HSEsol predicts that AgIr2Sb2ScSnZr2 (Imm2) has a total magnetic moment per atom of 0.0 Bohr magnetons per atom.
r²SCAN gives CaNb4O8 (Cm) an a* minus b* in the CIE L*a*b* colour space of 0.0.
Boltzmann equation in the hybrid HSE06 predicts that CoFeAu2O4 (P2/m) (temperature: 300) has a mean relative phonon linewidth at 300 K (BTE, HSE06) of 0.99 % and a wave-like tunneling fraction of κ_L at 300 K from the Boltzmann transport equation with HSE06 of 0.64 %.
r2SCAN+rVV10 predicts that Co2SnTeZr2 (I-42d) has a total magnetic moment per atom of 0.0 Bohr magnetons per atom.
r2SCAN+rVV10 predicts that Ba2PRb2Sb (Cmm2) has a crystal density of 3.63 g cm⁻³, an E_hull (compound itself excluded from the hull) of 95 meV/atom and a cohesive energy E_c of 2.94 eV per atom.
r²SCAN gives the (001) surface plane of Ba2Ge2N6Sr3 (C2/c) a surface energy γ of 0.9 J/m^2.
vdW-DF-cx gives MoS2Sn2 (Amm2) a formation energy of -0.5 eV per atom.
r2SCAN+rVV10 gives Cu2Be13Te14 (Pm) a bulk modulus K of 61 GPa.